r2SCAN+U run on TiVO3 [R-3] finished: mean Bader effective charge Q_B of Ti = 2.30 e, mean Bader effective charge Q_B of V = 1.63 e, mean Bader effective charge Q_B of O = -1.31 e
r2SCAN run on ordered Mg0.5Zn0.5Au [P4/mmm] finished: mean Bader effective charge Q_B of Mg = 1.63 e, mean Bader effective charge Q_B of Au = -1.10 e, mean Bader effective charge Q_B of Zn = 0.57 e
r2SCAN run on Ca3LaS4 [Cmmm] finished: mean Bader effective charge Q_B of Ca = 1.48 e, mean Bader effective charge Q_B of La = 1.71 e, mean Bader effective charge Q_B of S = -1.54 e
r2SCAN run on Ba2PdPt3Zn4 [P-4m2] finished: mean Bader effective charge Q_B of Ba = 1.31 e, mean Bader effective charge Q_B of Pd = -0.51 e, mean Bader effective charge Q_B of Pt = -1.15 e, mean Bader effective charge Q_B of Zn = 0.33 e
r2SCAN run on Fe2IrPt5 [Pbam] finished: mean Bader effective charge Q_B of Fe = 1.03 e, mean Bader effective charge Q_B of Ir = -0.23 e, mean Bader effective charge Q_B of Pt = -0.37 e
r2SCAN run on HfMn2SiC [Cmcm] finished: mean Bader effective charge Q_B of Hf = 1.95 e, mean Bader effective charge Q_B of Mn = 0.26 e, mean Bader effective charge Q_B of Si = -0.72 e, mean Bader effective charge Q_B of C = -1.75 e
r2SCAN run on Mn2Al9 [P21/c] finished: mean Bader effective charge Q_B of Mn = -3.04 e, mean Bader effective charge Q_B of Al = 0.67 e
r2SCAN+U run on CoAsO2Cl [P21/m] finished: mean Bader effective charge Q_B of Co = 1.38 e, mean Bader effective charge Q_B of As = 1.79 e, mean Bader effective charge Q_B of O = -1.24 e, mean Bader effective charge Q_B of Cl = -0.69 e
r2SCAN run on Ta2Cr4Si5 [Ibam] finished: mean Bader effective charge Q_B of Ta = 1.02 e, mean Bader effective charge Q_B of Cr = 0.48 e, mean Bader effective charge Q_B of Si = -0.79 e
r2SCAN+rVV10 run on ordered GaTeI0.5Cl0.5 [Cm] finished: mean Bader effective charge Q_B of Ga = 0.90 e, mean Bader effective charge Q_B of Te = -0.41 e, mean Bader effective charge Q_B of I = -0.37 e, mean Bader effective charge Q_B of Cl = -0.60 e
r2SCAN run on Ti3B2 [P4/mbm] finished: mean Bader effective charge Q_B of Ti = 1.08 e, mean Bader effective charge Q_B of B = -1.62 e
r2SCAN run on K2Sc2TiS6 [C2/m] finished: mean Bader effective charge Q_B of K = 0.83 e, mean Bader effective charge Q_B of Sc = 1.87 e, mean Bader effective charge Q_B of Ti = 1.93 e, mean Bader effective charge Q_B of S = -1.22 e